Calculated properties

Crystal & System & Method & Remark & Mixing enthalpy ΔH$_{mix}$ with respect to LaOBiS$_{2}$ and LaOBiSe$_{2}$ in the same 2D structure [meV atom⁻¹] \\
\hline
LaOBiSeS & atomically thin sheet & MACE-MPA-0 (machine-learned potential) & doubtful: the cell and its end members may not have kept one structure & -24.64 \\